First-principles data

formula	system	method	remark	result
amorphous InZnO_x (In/Zn = 1/3)	Zn atom (bonded to 3 O and 1 H; to 4 O without the defect; 1.73 Å from the defect) at an O vacancy with one H 3.4 Å away (charge -1; as H on metal; the missing O was bonded to 3 In and 1 Zn; the metals nearest to the vacant site are In at 1.7 Å, Zn at 2.0 Å, Zn at 2.2 Å, Zn at 2.7 Å and Zn at 3.0 Å)	r²SCAN	not checked against measurements; a learned potential made the glass; it may ionize in a larger cell; metals trap two of the electrons, and in HSE06 such forms are almost never as stable as charge +1; without the cell's charged background, about 0.2 eV higher per unit of positive charge; with the core hole its sign may differ	Zn 1s binding energy shift in the initial-state approximation, relative to the Zn mean in the pristine film 0.75 eV; initial-state Zn 1s core-level binding energy shift relative to the same atom in the defect-free structure 0.59 eV
amorphous InGaO_x (In/Ga = 1/1)	In atom (bonded to 5 O; 3.06 Å from the defect) at an O vacancy holding two H (charge +2; as one H on metal and a hydroxyl; the missing O was bonded to 3 In and 1 Ga; nearest metals In at 2.0 Å, In at 2.2 Å, Ga at 2.4 Å, In at 2.8 Å and In at 3.8 Å)	LAK on r²SCAN geometries	such values missed their lab check, which had only other elements; a learned potential made the glass	¹¹⁵In C_Q 169 MHz